First-principles data

The (101) surface of tetragonal Ti4Nb3 [No. 139] (film thickness 9.7 Å) was studied in r2SCAN, where its density of states within about 0.2 eV of the Fermi level equals 1.485 states/eV per atom. The (100) surface of tetragonal LaNiBN [No. 129] (film thickness 7.4 Å) was studied in r2SCAN (remark: doubtful), where its density of states within about 0.2 eV of the Fermi level equals 0.464 states/eV per atom. Neutral antisite Co on the Sn sublattice in tetragonal CoPt9Sn2 [No. 123] (supercell size: 24 atoms) was studied in BEEF-vdW (remark: not the ground state), where its density of states within about 0.4 eV of the Fermi level equals 0.971 states/eV per atom, its spin polarisation near the Fermi level equals -29.79 % and its largest spin moment on one atom equals 2.189 μB. Within r2SCAN-L, a neutral Pt vacancy in Sc3Ru2Pt [P-3m1] (36-atom cell) is found to have a density of states within about 0.4 eV of the Fermi level of 0.507 states/eV per atom. Within SevenNet-l3i5 (machine-learned potential), orthorhombic PdPt7Sn [No. 44] is found to have a bulk modulus of 213 GPa. Within HSE06+D3(BJ), I substituting for S (site 1 of 4) in SeS2 [P1] (6.25% I) is found to have a theoretical widest gap near the Fermi level of 1.406 eV, a theoretical gap between filled and empty levels of 1.406 eV, a net spin moment of the cell of 1 μB and a largest spin moment on one atom of 0.340 μB. Within PET-OMat-S (machine-learned potential), the (001) surface of monoclinic SrCoGe2O6 [No. 15] (film thickness 5.3 Å) is found to have a surface energy of 0.89 J/m². The (11-20) surface of trigonal Ru2Co3Ni [No. 156] (film thickness 6.5 Å) was studied in HSEsol (remark: doubtful: the cells may be in different spin or electronic states, so their differences needn't come from the stated change), where its density of states within about 0.2 eV of the Fermi level equals 0.355 states/eV per atom and its spin polarisation near the Fermi level equals 12.80 %. Within AM05, tetragonal TiSiO4 [No. 109] is found to have a hole mass (harmonic mean over directions) of 1.547 m_e. The (10-10) surface of rhombohedral CoAlF6 [No. 148] (film thickness 7.2 Å) was studied in HSEsol (remark: doubtful: this k-mesh is coarse for a metal), where its electron affinity equals 7.72 eV. Cl-site Te in tetragonal Rb2GeCl4Br2 [No. 139] (1 out of 16) was studied in r2SCAN, where its lattice constant a equals 7.306 Å, its lattice constant c equals 10.15 Å, its mean distance from the doped site to its nearest neighbour equals 2.611 Å and its change in volume per atom equals 2.281 %. Within PBEsol, the (010) surface of monoclinic GaAlTe3 [No. 9] (film thickness 18.9 Å) is found to have an ionization energy of 4.96 eV. A neutral W vacancy (site 3 of 4) in W5Mo7 [P2/m] (24-atom cell, W-rich) was studied in HSE06 (remark: doubtful: it includes the strain energy of another functional's geometry), where its formation energy equals 3.95 eV. Within r2SCAN+D3(BJ), a neutral S vacancy (site 3 of 7) in Hf3TiS7Se [Cm] (36-atom cell) is found to have a mean outward shift of the defect site's first shell of neighbours of 0.358 Å and a largest shift of a host atom of 0.406 Å. Within PBEsol, Al-site Pt (next to 6 Al and 8 Ru) in tetragonal Ru2Al3 [No. 139] (dopant: Pt, 16.7%) is found to have a density of states within about 0.4 eV of the Fermi level of 0.430 states/eV per atom. The (010) surface of Mg2CdS2Se [Cmc21] (3.6 Å film) was studied in HSE06, where its theoretical band gap equals 3.96 eV. Within LDA, monoclinic Zr3S3Se2Te [No. 8] (remark: doubtful: it includes the strain energy of another functional's geometry) is found to have a formation energy of -1.50 eV per atom. Sb substituting for Se (site 2 of 2) in NbSe2 [Cm] (1 in 24) was studied in HSE06+D3(BJ), where its substitution energy equals 1.34 eV. Mo substituting for Pt in Pt2Al3 [P-3m1] (1 in 18) was studied in rev-vdW-DF2, where its density of states within about 0.4 eV of the Fermi level equals 0.284 states/eV per atom. Within HISS, a (010)-oriented film of AuSn4 (thickness t ≈ 12 Å) is found to have a theoretical band gap of 0.00 eV. The (11-20) surface of hexagonal BaZnSi [No. 194] (film thickness 8.6 Å) was studied in BEEF-vdW (remark: doubtful: it includes the strain energy of another functional's geometry), where its surface energy equals 0.74 J/m². The (010) surface of Ca2ScOsO6 [P21/c] (8.4 Å film) was studied in HISS (remark: not the ground state), where its ionization energy equals 6.45 eV. Within SCAN+rVV10, orthorhombic Y2PdAuAl4 [No. 38] (remark: doubtful: it includes the strain energy of another functional's geometry) is found to have a formation energy of -0.94 eV per atom. The (11-20) surface of trigonal InAl3As2Sb2 [No. 156] (film thickness 10.6 Å) was studied in HSE06, where its electron affinity equals 3.72 eV.